DFT results

Compound, System, Method, Remark, Largest change in C-H bond length on adsorption [Å]
"AlMe2Cl adsorbed on bare θ-TaN(0001), ending in Ta", 1.12 intact molecules per nm², r2SCAN+rVV10, "the surface is metastable, as it has a lower form; at best metastable, as a reacted form is lower in r2SCAN+rVV10", 0.038
Mo(NtBu)2(NMe2)2 adsorbed on bare Ru(0001), 0.63 intact molecules per nm², r2SCAN+rVV10, "partly dissociated, with a bond stretched by over 18%", 0.040